Q: What does optB88-vdW give for tetragonal IrCr5 (space group P4/mmm)?
A: The total magnetic moment per atom is 0.17 μB/atom.

Q: What does GGA-PBEsol give for monoclinic Ni2FePt2Si2 (space group C2/m)?
A: The total magnetic moment per atom is 0.30 μB/atom.

Task: estimate the GGA-PBEsol result for ScIn2CrO6 (space group R3).
Answer: total magnetic moment per atom 0.30 μB/atom

Q: What does r²SCAN give for tetragonal AlAg3Cu2Co2 (space group P4mm) (remark: doubtful)?
A: The total magnetic moment per atom is 0.22 μB/atom.

Task: estimate the GGA-PBEsol result for the (100) surface of CoTi2S4 (space group C2/m) (16.4 Å film).
Answer: total magnetic moment per atom 0.07 μB/atom

Q: What does PBEsol+SOC give for the (001) face of tetragonal Co4Rh (space group I4/mmm) (8.7 Å film)?
A: The total magnetic moment per atom is 1.51 μB/atom.

Task: estimate the GGA-PBEsol result for cubic AlMn2Ta (space group Fm-3m).
Answer: total magnetic moment per atom 0.50 μB/atom

Q: What does GGA-PBEsol give for CrMo2Co5 (space group Cmmm)?
A: The total magnetic moment per atom is 0.09 μB/atom.

Task: estimate the HSE06 result for a (100) slab of Co4CaAs2 (about 14 Å thick (on the ordered crystal's own axes), with Sb for the outermost As).
Answer: total magnetic moment per atom 0.93 μB/atom

Task: estimate the r²SCAN result for the (10-10) face of hexagonal CrV2B6 (space group P6/mmm) (8.9 Å film).
Answer: total magnetic moment per atom 0.13 μB/atom

Q: What does BEEF-vdW give for the (110) face of tetragonal FeNi3 (space group P4/mmm) (3.5 Å film)?
A: The total magnetic moment per atom is 1.26 μB/atom.

Task: estimate the GGA-PBEsol result for the (001) face of orthorhombic Co3Si (space group Cmcm) (7.3 Å film).
Answer: total magnetic moment per atom 0.75 μB/atom

Q: What does GGA-PBEsol give for the (100) surface of U2Co2Sn (space group P4/mbm) (3.6 Å film)?
A: The total magnetic moment per atom is 0.84 μB/atom.

Task: estimate the HSE12 result for the (11-20) surface of FeCo6Pd (space group P3m1) (6.3 Å film) (remark: doubtful: the run may have ended in a false, metastable or unconverged electronic or spin state).
Answer: total magnetic moment per atom 1.94 μB/atom

Q: What does PBEsol+SOC give for cubic Ir2MnHf (space group Fm-3m)?
A: The total magnetic moment per atom is 1.21 μB/atom.

Q: What does v2-sregTM give for zircon VDyO4?
A: The total magnetic moment per atom is 0.83 μB/atom.